DFT results

We ran hybrid DFT (HSE06) on CaIn$_{8}$Na$_{10}$S$_{20}$Ti (P2/m, no. 10) and found that its energy above competing phases is 23 meV/atom.
When GeH$_{3}$N$_{2}$NaO$_{3}$Rb$_{4}$ (P-1, no. 2) is calculated with B3LYP, the volume is 19.2 Å³/atom.
When the (102) surface plane of O$_{2}$TeZr$_{2}$ (I4/mmm, no. 139) is calculated with DFT (r2SCAN), the work function is 3.31 eV.
When C$_{4}$TaTc$_{4}$Zr$_{3}$ (Pma2, no. 28) is calculated with DFT (r2SCAN), the theoretical band gap is 0.00 eV.
When Zn4SnP4 (P42/nmc) (no spin) is calculated with r²SCAN+rVV10, the volume is 19.9 Å³/atom.
When Ti2Nb3C (P21/m) (no spin) is calculated with DFT (r2SCAN), the volume is 15.5 Å³/atom.
We ran DFT (r2SCAN) on the (001) surface plane of Cr$_{3}$O$_{15}$W$_{2}$ (I-4, no. 82) (ISPIN = 1) and found that its ionization potential is 8.91 eV.
When Al2O3 (R-3c) is measured, the linear thermal expansion coefficient is 8 10⁻⁶/K (dense ceramic), the Grüneisen parameter is 1.27 (α-Al2O3, 298 K) and the linear thermal expansion coefficient is 7.5 10⁻⁶/K (sapphire, in the basal plane, 300 to 1000 K, average over range, X-ray diffraction). We ran a learned potential, quasi-harmonic to first order, on a structure that the potential relaxed and DFT didn't on α-aluminum oxide and found that its mean linear thermal expansion at 300 K by a learned potential is 5.3 10⁻⁶/K, its mean linear thermal expansion from 300 to 1000 K by a learned potential is 7.3 10⁻⁶/K, its mean Grüneisen parameter at 300 K by a learned potential is 1.32, its thermal pressure coefficient at 300 K by a learned potential is 4.04 MPa/K, its thermal expansion along a at 300 K by a learned potential is 5.0 10⁻⁶/K and its thermal expansion along b at 300 K by a learned potential is 5.0 10⁻⁶/K.